{"compound": "Pb3ZrTi2O9", "space_group": "No. 6", "system": "(001) plane strained biaxially by +1.5%", "method": "PBEsol", "remark": "doubtful", "electron band mass [m_e]": 1.01}
{"compound": "In4PAs3", "space_group": "No. 25", "system": "(001) plane strained biaxially by +3.6%", "method": "LDA", "average in-plane normal stress (+ tensile, − compressive) [GPa]": 2.569}
{"compound": "FeRhPtAl", "space_group": "No. 47", "system": "+2% uniaxial deformation along [010]", "method": "PBEsol", "d_max from Pt to its first coordination shell [Å]": 2.850, "avg. transverse strain εT [%]": -0.713}
{"compound": "Cu2BiGaO4", "space_group": "No. 164", "method": "PBEsol", "hole eff. mass (directional harmonic avg.) [m_e]": 1.821, "VRH shear modulus G [GPa]": 25.93, "Hill Young's modulus EH [GPa]": 72.36, "C11 [GPa]": 118.5, "C12 [GPa]": 75.41}
{"compound": "AuBr", "system": "sheet", "method": "HSEsol", "ionization potential [eV]": 6.0}
{"compound": "PtPd3Ge2Si2", "space_group": "Pm", "system": "at 4 GPa", "method": "r2SCAN", "lattice parameter a [Å]": 5.630, "b [Å]": 3.534, "lattice parameter c [Å]": 6.110, "crystallographic density Dx [g/cc]": 9.776, "mean nearest-neighbor separation [Å]": 2.440, "shortest bond length from Pt to its first coordination sphere [Å]": 2.399}
{"compound": "Na6AsPS4Se4", "space_group": "No. 1", "system": "(001) plane strained biaxially by +1%", "method": "PBEsol+D3(BJ)", "electron band mass [m_e]": 0.50}
{"compound": "NaScHf2O6", "space_group": "No. 121", "system": "P = 8 GPa", "method": "optB86b-vdW", "hole eff. mass (directional harmonic avg.) [m_e]": 1.221}